Calculated properties

Compound  Space group  Case  Method  Remark  Calculated band gap [eV]  measured
Na2Pt  Fm-3m  -  LC-ωPBE  -  4.1  -
Zn2InGa3O8  R-3m, #166  -  hybrid DFT (HSE06)  -  3.8  -
CoPdNi4  F-43m, #216  -  hybrid DFT (HSE06)  -  0.0  -
GaAlPN  P3m1  -  HISS+SOC  doubtful: so small a gap may close between the k-points  0.0  -
HfV2Rh9  P-3m1, #164  +1.6% biaxial strain in (0001), no Poisson relaxation  hybrid DFT (HSE06)  -  0.0  -
Ba4RhAsBrCl  P2/m, #10  uniaxial [010] strain of +1%  PBEsol0  -  1.9  -
Sr2TlInBr6  R3  -  vdW-DF-cx  -  3.6  -
MgCd2STe2  P3m1  -  hybrid DFT (HSE06)  -  1.6  -
SrB2SiS6  P1  -  hybrid DFT (HSE06)  -  3.8  -
MgTiCuZn  F-43m, #216  under biaxial strain of +3% in the (110) plane  DFT (r2SCAN)  -  0.0  -
KAgC2  P4/mmm, #123  -  DD-r2SCANH  -  4.5  -
ZrV2S4Se2  P-3m1, #164  under biaxial strain of -1.5% in the (0001) plane  r2SCAN+rVV10  -  0.0  -
BeSe  P4/nmm  +1% uniaxial strain along [100], other dimensions held  DFT (LDA)  -  2.4  unstrained BeSe (F-43m): band gap = 4.2 eV
ZnSiN2  R3m, #160  under 9 GPa  CAM-B3LYP  -  5.6  -
1T-TaSe2  -  -  sX-LDA  -  0.0  TaSe2 (phase not stated): band gap = 0 eV (a metal, no gap)
TaPtGa  F-43m, #216  [110] axis strained by +2%, remaining dimensions unchanged  DFT (LDA)  -  0.8  -